DFT results

ZrSn2GeSi2N8 (Pm, monoclinic), [001] axis strained uniaxially by -1.5% by DFT (PBE) → longest distance from Ge to its first shell of neighbours 1.907 Å, mean transverse strain 0.450 %
GeSi3O8 (P2/m), -1% biaxial strain in the (010) plane by DFT (PBEsol) → longest distance from Ge to its first shell of neighbours 1.902 Å, strain normal to the (010) plane 0.572 %
Pt4GeSi3 (Pmc21) by r2SCAN meta-GGA → longest distance from Ge to its first shell of neighbours 2.938 Å
GeSi2O6 (C2), +2% uniaxial strain along [001] by DFT (PBEsol) → longest distance from Ge to its first shell of neighbours 1.746 Å, mean transverse strain -0.379 %
SnGeO4 (P21/c, monoclinic), biaxial ε∥ = +0.8%, (001) plane by DFT (PBEsol) → longest distance from Ge to its first shell of neighbours 1.991 Å, strain normal to the (001) plane -0.595 %
V3GeTe5Se (Fmm2, orthorhombic) by DFT (PBE) → longest distance from Ge to its first shell of neighbours 3.030 Å
Co3Pd2Ge2Si3 (Cmmm), at 2 GPa by DFT (PBEsol) → longest distance from Ge to its first shell of neighbours 2.628 Å, change in volume -2.489 %
Sn2Ge2SeTe3 (Cm), -2% uniaxial strain along [001] by DFT (PBE) → longest distance from Ge to its first shell of neighbours 3.289 Å, mean transverse strain 0.426 %
Ge6SeTe5 (Cm, monoclinic), biaxial ε∥ = +2%, (001) plane by r2SCAN meta-GGA → longest distance from Ge to its first shell of neighbours 3.413 Å, strain normal to the (001) plane -1.589 %
Pt3NiGe2Si2 (Pm, monoclinic), biaxial ε∥ = +1.6%, (010) plane by DFT (PBE) → longest distance from Ge to its first shell of neighbours 2.872 Å, strain normal to the (010) plane -1.944 %
FeGe2 (Fmmm, orthorhombic), biaxial ε∥ = -1%, (001) plane by DFT (PBEsol) → longest distance from Ge to its first shell of neighbours 3.084 Å, strain normal to the (001) plane 0.541 %
GeSi2C2Sn (Imm2, orthorhombic), [010] axis strained uniaxially by -0.5% by DFT (PBEsol) → longest distance from Ge to its first shell of neighbours 2.442 Å, mean transverse strain 0.103 %